Calculated properties

Within r2SCAN+rVV10, a 6-layer stack of WSe2 in AbA CaC AbA BcB CaC AbA stacking (sites lettered from the bottom, anions in capitals) (remark: not checked against measurements) is found to have an Eb per interface of 21.92 meV/Å^2.